## protolytic elimination of HCl from SiHClI2 + HI to form SiHI3 in the gas phase
PBE0-D3(BJ)//ωB97X-D3(BJ) results
remark: the same calculation in ωB97M-V missed its lab check on activation energies
enthalpy barrier at 298 K with respect to the free reactants on the singlet potential energy surface: 144.0 kJ/mol

## AlH2(acac) adsorbed on the Co(0001) surface, acac: acetylacetonate
detailed balance with unit sticking on optB88-vdW//rev-vdW-DF2 results
remark: the same calculation in rev-vdW-DF2 missed its lab check on binding energies; some starts fell apart, so it may be short-lived
log10 of the rate constant for desorption in s⁻¹ at 200 °C: -0.1
log10 of the rate constant for desorption in s⁻¹ at 300 °C: 3.3
log10 of the rate constant for desorption in s⁻¹ at 400 °C: 5.6

## alpha-aluminium oxide, point defect Ni_i, charge +1, spin 1/2, about Ci symmetry, nucleus: Al with 6 O at 1.84 to 2.01 Å and 1 Ni at 2.18 Å, 2.18 Å from the atom with the most spin, mean of 2 alike
HSE results
²⁷Al C_Q: -4.62 MHz
quadrupole asymmetry parameter: 0.02
Voronoi spin population of the atom: -0.006 electrons
s-orbital spin population in the atom's PAW sphere: -0.002 electrons
local p-channel spin population (PAW-sphere projection): -0.002 electrons
d contribution to the site's PAW-sphere spin magnetisation: -0.001 electrons

## Ir(111) with a (2×2) O adlayer at quarter-monolayer coverage in fcc hollows, band of the antisymmetric Pt-C stretch of CH bonded to two C and Pt (mixed with the skeletal bend at CH bonded to two C and Pt; one mode per cell) at the reacting site after the step Pt(MeCp)Me3 → C9H15Pt* + H* (Pt(MeCp)Me3 dissociates at a C-H bond of the ring's methyl), cell area 1.0 nm²
r²SCAN+rVV10 results
remark: such values missed their lab check in r2SCAN+rVV10; the product may have lower forms
ω_harm: 301 cm⁻¹
harmonic wavenumber with deuterium substituted for hydrogen: 277 cm⁻¹

## gas-phase reaction BCl2(Me-amd) → BCl2 + Me-amd, Me-amd: N,N'-dimethylacetamidinato
a collision-limit estimate on CCSD(T)//PBE0-D3(BJ) results
remark: not checked against measurements; the program warned about an electronic state
log10 of the upper-bound first-order rate constant (s⁻¹) in the high-pressure limit at 200 °C: -36.9
log10 of the upper-bound first-order rate constant (s⁻¹) in the high-pressure limit at 300 °C: -27.0
log10 of the upper-bound first-order rate constant (s⁻¹) in the high-pressure limit at 400 °C: -20.0

## rhodium adatom on palladium (100)
r²SCAN+rVV10 results
remark: this method missed its lab check on metal adatoms; the slab's magnetism may be an artefact
adatom adsorption energy E_ads (gas-phase atom as zero, negative if bound): -4.392 eV

## a-In2O3, O atom (bonded to 4 In; 3.04 Å from the defect) at an O vacancy holding one H (charge +1; as H on metal; the missing O was bonded to 4 In; nearest metals In at 1.9 Å, In at 2.2 Å, In at 2.2 Å, In at 2.7 Å and In at 3.4 Å)
HSE06 on r²SCAN geometries results
remark: such values missed their lab check; a learned potential made the glass
nuclear quadrupole coupling constant C_Q of ¹⁷O: -2.16 MHz

## additional Rh atom in organosilicate glass (SiCOH) with a 25% fraction of CH2 bridging groups, E_F = E_CBM − E_g/2
HSE06 on r²SCAN geometries results
remark: not checked against measurements; the glass is a bond-switching model
minimum-energy charge state q: 0.00 e

## ZrO2 (polar orthorhombic Pca2₁) doped with La on 6.25% of the cation sublattice and charge-balanced by vacancies on 1.56% of O sites, ε = +3% (biaxial), (001) film, Zr30La2O63 SQS supercell, uniform P reversal, oxygen moving across the cation planes via a Pbcm structure
GGA-PBEsol results
remark: not checked against measurements
polarisation switching barrier: 142.9 meV per formula unit
ΔE(reversed − initial), same dopant site occupancy: 6.6 meV per formula unit
P_s = ΔP/2 along the c axis: 72.1 μC/cm2

## the aqueous equilibrium [Fe(C3H3O4)(H2O)5]⁺ ⇌ [Fe(C3H2O4)(H2O)4] + H2O + H⁺, ligand, in any protonation state: malonate
PBE0-D3(BJ)/SMD//B3LYP-D4 with 12 explicit outer waters results
remark: the same calculation in ωB97M-V/SMD missed its lab check; the method's mean absolute error on like measurements is 2.2 log units
ionisation constant pKa at 25 °C: -0.4

## the transition state in the aqueous oxidation of the Si-Sb bond of Si(OH)3-SbH2 (a cluster model of antimony-doped silicon) by peracetic acid, 3 further explicit waters, etchant at 1 mol/L, one-step oxidation; at this point: Si-O forms, Sb-O forms, Si-Sb breaks, O-O breaks and H transfer
B3LYP-D4/C-PCM results
Si-Sb bond distance (bond to the leaving group): 2.622 Å
imaginary frequency magnitude: 402 cm⁻¹
length of the forming Si–O bond: 2.081 Å
angle between the incoming and leaving groups at the reaction center: 82 °

## reaction Ru(acac)2(CO)* → Ru(acac)(CO)* + acac* on Al/Ru-terminated RuAl(110), acac: acetylacetonate
harmonic transition-state theory on RPBE//rev-vdW-DF2 results
log10(k_1/s⁻¹), forward step, T = 200 °C: 11.0
log10(k_1/s⁻¹), forward step, T = 300 °C: 11.4
log10(k_1/s⁻¹), forward step, T = 400 °C: 11.6
log10 of the reverse reaction rate per site in s⁻¹ at unit coverages and 300 °C: 7.7